Simulation summary

Q: What does HSE06-D3(BJ)//r2SCAN+rVV10 give for the reaction F* + Hf(NMe2)4 → NMe2* + HfF(NMe2)3 (Hf(NMe2)4 = tetrakis(dimethylamido)hafnium) on amorphous Si$_3$N$_4$ surface with 4.3 F atoms and 4.3 NH groups per nm² (surface cell area 1.16 nm²) (remark: r2SCAN+rVV10 missed its lab check on barriers; its edge-sharing tetrahedra may be unusually reactive; one patch of a glass that a learned potential made; the slab has a lower form)?
A: The E$_a$ from the adsorbed state is 1.04 eV and the apparent activation energy relative to the separated reactants is -0.46 eV.

Task: estimate the HSE06-D3(BJ)//r2SCAN+rVV10 with a ωB97M-V cluster correction result for the etch step H2O2(g) → H2O (near the surface, with no covalent bond to it) + O (on the site's own Si and its neighbour Ge), with the surface's Si-Ge (the named bond) parted (the first reaction of H2O2 near the Si-Ge dimer bond of (*Ge)(*GeH)(*Si)SiH) on H-terminated Si$_{0.5}$Ge$_{0.5}$(100)-(2×1) surface with one H per dimer atom (initial bond lengths at one Si site: Si–H 1.49 Å, Si–Si 2.36 Å, Si–Ge 2.40 and 2.45 Å, cell area 1.22 nm²) (remark: r2SCAN+rVV10 missed its lab check on barriers; another bond may react more easily; one random arrangement of the alloy).
Answer: intrinsic activation energy (relative to the adsorbed reactant) 1.32 eV, E$_{TS}$ relative to the separated reactants 1.08 eV, backward reaction barrier 5.91 eV and overall barrier height, max(E$_j$ − E$_i$) for state j after state i 1.32 eV

Task: estimate the optB88-vdW//r2SCAN+rVV10 result for the reaction MoOCl3* + H2 → MoHCl3(OH)* on amorphous Al$_2$O$_3$ surface of 7.2 OH/nm² carrying the O-MoOCl$_3$* product of the MoOCl$_4$ step O-H* + MoOCl$_4$ → O-MoOCl$_3$* + HCl (surface cell area 1.11 nm²) (remark: not checked against measurements; one patch of a glass that a learned potential made; the slab has a lower form).
Answer: E$_a$ from the adsorbed state 2.04 eV, apparent activation energy relative to the separated reactants 1.90 eV and E(adsorbed products) − E(separated reactants), with the surface annealed 0.52 eV

Task: estimate the ωB97M-V//r2SCAN+rVV10 with a CCSD(T) cluster correction result for the etch step (*O)2SiF2 + HF(g) + H2O(g) → (*O)SiF3 + *OH + H2O(g) (HF breaking the Si-O back bond, with H2O as the proton's relay; once the site has reacted with 1 HF) on OH-covered amorphous SiO$_2$ (4.1 nm⁻²) (Si site with initial d(Si–F) = 1.57, 1.57 Å and d(Si–O) = 1.61, 1.61 Å, 1.45 nm² supercell) (remark: r2SCAN+rVV10 missed its lab check on barriers; one patch of a glass that a learned potential made; one site of one small amorphous model; the surface is metastable, as it has a lower form).
Answer: intrinsic activation energy (relative to the adsorbed reactant) 0.98 eV, E$_{TS}$ relative to the separated reactants -0.23 eV and reverse barrier from the adsorbed products 1.03 eV

Q: What does RPBE//r2SCAN+rVV10 give for the etch step (*Si)3SiH + H2O(g) → (*Si)3Si(OH) + H2(g) (H2O replacing H) on Si(111) with one H on each top Si atom (1.15 nm² supercell) (remark: r2SCAN+rVV10 missed its lab check on barriers)?
A: The intrinsic activation energy (relative to the adsorbed reactant) is 1.72 eV, the E$_{TS}$ relative to the separated reactants is 1.77 eV, the reverse barrier from the adsorbed products is 2.15 eV and the overall activation energy with desorption included, taken as the largest climb from any state to a later one is 1.77 eV.

Q: What does rev-vdW-DF2//r2SCAN+rVV10 give for the reaction F* + H* → HF(g) (recombinative desorption) at an atom of a step's edge and the lower terrace's nearest (C-F and Si-H) on otherwise H-covered 4H-SiC(0001) with bilayer steps (2.62 nm² cell) (remark: r2SCAN+rVV10 missed its lab check on barriers)?
A: The activation energy barrier (E$_a$) is 2.41 eV and the reverse barrier from the adsorbed products is 0.52 eV.

Task: estimate the rev-vdW-DF2//r2SCAN+rVV10 result for the etch step *RuO3 + *Cl → RuO3Cl(g) (the Ru is an adatom, and takes Cl from the terrace) on Cl-covered Ru(0001) (4.0 Cl atoms per nm² on the terrace) (1.01 nm² supercell) (remark: not checked against measurements; a higher saddle may lie on the way; a lower path may exist; a structure isn't fully relaxed).
Answer: forward activation energy 1.04 eV

Q: What does rev-vdW-DF2//r2SCAN+rVV10 give for the reaction N-H* + N-AlCl2* → (N)2AlCl* + HCl (later ligand exchange; following N-H* + AlCl3 → N-AlCl2* + HCl; the grafted Al is bonded to one N and two NH2 of the surface) on AlN(10-10), with one NH2 on each top Al and one H on each top N (0.93 nm² cell) (remark: r2SCAN+rVV10 missed its lab check on barriers; may be largely strain; other bonds change too; the saddle may be that of another motion)?
A: The activation energy barrier (E$_a$) is 1.78 eV, the reverse barrier from the adsorbed products is 0.36 eV and the overall reaction barrier, maximum energy rise from any state to a subsequent state, including product desorption is 2.89 eV.